Computed values

α-cristobalite SiO<sub>2</sub> (101) with silanol number α<sub>OH</sub> = 4.9 nm⁻² (single silanols), C atom (in C2H5S; bonded to 3 H and C) of the adsorbed product of the step OH* + EtSH → SEt* + H2O, 0.61 nm⁻² coverage by r2SCAN on r2SCAN+rVV10 geometries (remark: the product may have lower forms) => Q<sub>Bader</sub> of C (ground state) -0.01 e, net Bader charge of the core-ionized carbon atom, core-hole charge included -1.09 e, ΔN<sub>Bader</sub> of the adsorbate (core-hole state minus ground state, overestimates charge transfer) 0.10
substitutional N on the O site plus added H near the a-SiO<sub>2</sub>/a-InGaZnO<sub>4</sub> heterointerface (interface model 2), 1.5 Å into the a-InGaZnO<sub>4</sub> from interface 1 by HISS (remark: one site in one model; a metastable level in HSE06; the passivant doesn't stay bonded at the defect; includes a wider rearrangement of the stack; an unsure charge correction; its depth differs with its charge; the same calculation in HSE06 missed its lab check) => Fermi level above the amorphous InGaZnO<sub>4</sub> VBM at which charge states +2 and +1 have equal formation energy 2.44 eV
SiFI* → SiF* + I* on the Si-terminated tetragonal WSi<sub>2</sub>(112) surface by harmonic transition-state theory on RPBE//rev-vdW-DF2 (remark: the saddle is mainly another motion than the bond's breaking) => log10 k<sub>f</sub>(200 °C) in s⁻¹ 11.4, log10 k<sub>f</sub>(300 °C) in s⁻¹ 11.6, log10 k<sub>f</sub>(400 °C) in s⁻¹ 11.7
IrAl (space group Pm-3m), antiphase boundary on (112), with a shift of 1/2[11-1], after sliding sideways from the ideal structure by LDA on r2SCAN geometries (remark: the same calculation in r2SCAN missed its lab check) => planar fault energy 1053 mJ/m²
rhombohedral BaTiO<sub>3</sub>, Sr<sub>Ti</sub> center by DD-RSH-CAM (remark: a further charge may be stable) => q<sub>max</sub> (stable charge states) 0.00 e, q<sub>min</sub> (lowest stable charge state) -2 e
PSG with a 1:8 P:Si atomic ratio (modeled as Si<sub>32</sub>P<sub>4</sub>O<sub>74</sub>), one Cl2 molecule, bottleneck geometry for a single cell: centre to nearest atom of the empty glass 1.71 Å, shortest guest–glass separation Cl···O 2.73 Å by r2SCAN+rVV10 (remark: the glass is a bond-switching model; the gas only turns or shifts at the saddle) => hop distance over the barrier 0.7 Å, maximum net displacement of a glass atom in the jump over the barrier 2.5 Å, single-hop migration barrier from the shallower site (coarser settings) 0.41 eV, activation energy for that single hop out of the deeper well (coarser computational settings) 0.56 eV
gas-phase reaction Ir(MeCp)(C4H6) → Ir(C4H6) + MeCp, C4H6: butadiene by PBE0-D3(BJ) => closest Ir···C distance to the leaving ligand in the undissociated reactant 2.174 Å, max. Ir-C bond length, leaving ligand in reactant 2.242 Å, total Mayer-Wiberg bond order to the leaving ligand 1.41, QTAIM charge of the leaving ligand in the reactant -0.22 e, vertical bond dissociation energy, electronic energy only 584 kJ/mol
an isolated pair of neutral Na and Xe atoms, lowest electronic state found by scalar-relativistic r2SCAN => HOMO energy at 2 Å -2.55 eV, HOMO energy at 2.2 Å -2.55 eV, HOMO energy at 2.4 Å -2.57 eV, HOMO energy at 2.6 Å -2.61 eV, HOMO energy at 2.8 Å -2.67 eV, HOMO energy at 3 Å -2.74 eV